Calculated properties

- o-HfO2 in Pca21, -2% biaxial strain in the (100) plane: SCAN+rVV10 energy relative to the unstrained cell 13.56 meV/atom, mean in-plane stress, positive in tension -9.370 GPa
- CuO2 in Immm: r²SCAN density of states within about 0.2 eV of the Fermi level 0.384 states/eV per atom, spin polarisation near the Fermi level -94.23 %, largest spin moment on one atom 0.448 μB
- BaKSb in F-43m: HSE06 bulk modulus 20 GPa
- chalcopyrite P2SnZn in I-42d, +0.8% uniaxial strain along [001]: r²SCAN theoretical smallest direct gap 1.211 eV [lab value: P2SnZn (chalcopyrite, I-42d): band gap = 1.45 eV (300 K, direct, undoped)]
- AsMgPd2 in Fm-3m: PBEsol density of states within about 0.2 eV of the Fermi level 0.385 states/eV per atom, mean Fermi velocity 5.739 10⁵ m/s, shear modulus (Hill average) 28.72 GPa, Young's modulus (Hill average) 80.20 GPa, elastic constant C11 146.2 GPa, elastic constant C12 120.2 GPa
- MoSiTa in Fmmm: PET-OMAD-S (machine-learned potential) formation energy -0.48 eV/atom
- As4Cd2SiSn in I-42m, +3.6% uniaxial strain along [100]: LDA volume 25.5 Å³/atom
- Zr2Pd in Fmmm: TM density of states within about 0.4 eV of the Fermi level 0.715 states/eV per atom
- NaHfZrN3 in C2/m: HSE06 theoretical band gap 2.87 eV
- LaPtSi3 in I4mm, on the lattice of LaPtGe3: r²SCAN lowest optical phonon at the zone centre (negative if imaginary) 78.46 cm⁻¹
- O4TeZn in P2/c, at 4 GPa: r²SCAN lowest optical phonon at the zone centre (negative if imaginary) 127.3 cm⁻¹
- CrC in Fm-3m: optB88-vdW (remark: without LO-TO splitting) highest zone-center phonon 469 cm-1
- K4S5Se in Cm: TM electron effective mass 0.58 m_e
- Cd2Pb2SeS3 in C2: LDA lowest optical phonon at the zone centre (negative if imaginary) 61.82 cm⁻¹
- KO3Ta in Pm-3m, +0.75% biaxial strain in the (110) plane: PET-MAD-S 1.6 (machine-learned potential) energy relative to the unstrained cell 1.624 meV/atom, mean in-plane stress, positive in tension 2.695 GPa
- Al3CuSc3Si2 in P-62m: PBEsol volume 16.4 Å³/atom